Calculations on pseudomorphic V on Al(110) with rev-vdW-DF2 (remark: the same calculation in r2SCAN+rVV10 missed its lab check on wetting; the program warned about an electronic state) yield a binding energy per atom of the first monolayer relative to free atoms (positive = bound) of 4.49 eV.